DFT results

At the DFT (PBE) level, BaTiO3 (Amm2) (under +1% of biaxial strain in the (001) plane) shows a calculated widest gap in the density of states around E_F of 2.069 eV and a calculated HOMO-LUMO energy gap ΔE_HL of 2.069 eV. In the lab, BaTiO3 (P4mm) shows a band gap of 3.3 eV (n-type).
At the PBE+D3(BJ) level, a neutral Sb-on-Ga antisite (next to 2 P and 2 Sb) in InGa2PSb2 (Imm2) (30-atom cell) shows a calculated widest gap in the density of states around E_F of 0.318 eV and a calculated HOMO-LUMO energy gap ΔE_HL of 0.318 eV.